compound; symmetry; system; functional; d_min(Ge–Ge) [Å]
Al8GeP7; P-4m2; pair in the far arrangement; DFT (PBE); 5.647